Calculated properties

With RPBE, we obtain for Pd diffusion along the coincidence interface of Ir(111) with Ti-terminated TiN(111) (matched at 16:13 surface cells, rotated by 13.9°, TiN strained by 0.8% and 0.8%) (remark: the same calculation in r2SCAN missed its lab check; an idealized interface; metastable, as the host can rebuild around the defect) a segregation energy from the Ir lattice interior, most stable bulk site as reference (negative = stable segregation) of -0.25 eV.
Calculations on oxygen diffusion along the (001) Σ5 twist boundary in fcc Ir with r²SCAN (remark: this method missed its lab check) yield a segregation energy from the Ir lattice interior, most stable bulk site as reference (negative = stable segregation) of -1.39 eV.
Calculations on Th diffusion along the coincidence interface of Ir(111) with bcc Ta(110) (6:5 coincidence cell, rotation angle 19.5°, Ta strained by 0.8% and -1.3%) with RPBE (remark: the same calculation in r2SCAN missed its lab check; an idealized interface) yield a segregation energy from the Ir lattice interior, most stable bulk site as reference (negative = stable segregation) of -0.65 eV.
With r²SCAN, we obtain for Ge diffusion along the coincidence interface of Ir(111) with O-terminated α-quartz SiO2(0001) (matched at 13:4 surface cells, rotated by 13.9°, SiO2 strained by -0.4% and -0.4%) (remark: this method missed its lab check; an idealized interface; metastable, as the host can rebuild around the defect) a segregation energy from the Ir lattice interior, most stable bulk site as reference (negative = stable segregation) of -2.00 eV.